DFT results

Within r2SCAN, an In atom (bonded to 5 O; 3.54 Å from the defect) at interstitial H (charge +1; as a hydroxyl; nearest metals In at 2.5 Å, In at 2.5 Å, In at 2.8 Å, In at 3.0 Å and In at 3.1 Å) in In-Ga-O in the amorphous phase (In:Ga at. ratio 2:1) (remark: such values missed their lab check, which had only other elements; a learned potential made the glass) is found to have a ¹¹⁵In quadrupolar coupling constant C_Q of 248 MHz and an EFG asymmetry parameter η of 0.74.